When phosphorus substituting for oxygen (next to 2 Ti) in Ba3ZrTi2O9 [Amm2] (11.1% P) is calculated with hybrid DFT (HSE06), the calculated HOMO-LUMO energy gap ΔEHL is 0.000 eV.
When cadmium substituting for indium in CuInSe2 [P3m1] (under +1% of biaxial strain in the (0001) plane (on the ordered crystal's own axes), 25% Cd) is calculated with DFT (PBE), the calculated HOMO-LUMO energy gap ΔEHL is 0.000 eV.